Simulation summary

r2SCAN + Landauer transport predicts that substitutional Mn on Ti sites at the (101) twin boundary in C54 TiSi₂ (2.49 solute atoms nm⁻², cell setting with a shortest and c longest) (remark: this method missed its lab check on pure metals' clean boundaries; what a magnetic solute adds depends strongly on the functional; the functionals differ on the solute's moment; may not be converged) has a solute-induced increase in specific grain boundary resistance of 1.21 fΩ m², an area-normalized resistance of 2.20 fΩ m², a mean electron reflection probability of 58.6 % and a ballistic Landauer conductance per unit area of 0.2667 ×10¹⁵ S/m².
detailed balance with unit sticking on RPBE//rev-vdW-DF2 gives surface-bound AlF₃ on aluminum-terminated NiAl(100) (remark: the same calculation in rev-vdW-DF2 missed its lab check on binding energies) a log10(k_des/s⁻¹) at 200 °C of -4.8, a log10(k_des/s⁻¹) at 300 °C of -1.1 and a log10(k_des/s⁻¹) at 400 °C of 1.5.
LAK on r2SCAN geometries gives a Ga atom (bonded to 5 O; 3.78 Å from the defect) at an O vacancy (charge +2; the missing O was bonded to 2 In and 1 Ga; nearest metals Ga at 2.6 Å, In at 2.6 Å, In at 2.8 Å, In at 3.2 Å and In at 3.4 Å) in amorphous In-Ga oxide (In:Ga = 2:1) (remark: such values missed their lab check; a learned potential made the glass; includes a lasting rearrangement of the glass) a ⁷¹Ga QCC (C_Q) of 21.0 MHz.
RPBE//r2SCAN+rVV10 predicts that the removal of one surface atom as Au(g) on initially unpassivated gold (100) surface with hydrogen adsorbed to an areal density of 11.9 atoms/nm² (A = 1.34 nm² per surface cell) (remark: not checked against measurements; an upper bound) has a lowest-energy removal cost among the sites examined, any ligands taken off the surface of 2.82 eV.
DD-PBE0 on HSE06 geometries predicts that the complex formed by a F atom occupying an O lattice site and a Si-on-Hf antisite defect (FO–SiHf) in hafnon (hafnium orthosilicate) (charge +2, spin 1/2, about C1 symmetry, nucleus: Si with 5 O at 1.69 to 1.93 Å and 1 Si at 2.52 Å, part of the defect, 3.15 Å from the atom with the most spin) has an atomic spin population (Voronoi partitioning) of -0.002 electrons.
optB88-vdW//rev-vdW-DF2 predicts that ZrCp2Cl adsorbed on Al-terminated D023-ZrAl3(110) (remark: the same calculation in rev-vdW-DF2 missed its lab check; some starts fell apart, so it may be short-lived) has an energy of formation from Zr(s), CH₄(g), HCl(g) and H₂(g) of 6.59 eV.
r2SCAN on HSE06 geometries predicts that N on O's site next to interstitial Li in monoclinic HfO2 (P21/c) (charge -1, spin 1/2, on the O site with 4 Hf at a mean 2.20 Å, about C1 symmetry, nucleus: Hf with 7 O at 2.04 to 2.26 Å, 5.76 Å from the atom with the most spin) (remark: hardly checked against measurements for such a metal; this charge is never the stable one; the orbital term is left out, and may be large; the isotropic part lacks core polarization) has an A_iso(¹⁷⁷Hf) of 13.7 MHz and a ¹⁷⁷Hf anisotropic hyperfine parameter b (A∥ = a + 2b) of -0.53 MHz.
ωB97M-V//r2SCAN+rVV10 predicts that the reaction O-H* + Co(acac)2 → O-Co(acac)* + Hacac (first ligand exchange) on α-cristobalite SiO2(101) with 4.9 single silanols per nm² (1.63 nm² cell) (remark: not checked against measurements) has an energy needed to release the adsorbed product into the gas phase of 1.18 eV.